First-principles data

formula	space group	system	method	remark	²⁹Si isotropic hf coupling (A_xx + A_yy + A_zz)/3 [MHz]	²⁹Si anisotropic HFCC A_aniso (A∥ = A_iso + 2A_aniso) [MHz]
diamond cubic Si	Fd-3m	Nb on Si's site, charge 0, spin 1/2, about D2d symmetry, nucleus: Si with 4 Si at 2.35 to 2.36 Å, 4.5 Å from the atom with the most spin, mean of 4 alike	DD-PBE0 on HSE06 geometries	the isotropic part lacks core polarization	0.97	0.17
4H-SiC	-	Va_{C}-Al_{Si} associate, 4H polytype, charge 0, spin 1/2, on the hexagonal site of C and the quasi-cubic site of Si, about Cs symmetry, nucleus: Si with 3 C at 1.87 to 1.88 Å, with the most spin	DD-PBE0 on HSE06 geometries	the isotropic part lacks core polarization	-325	-47.5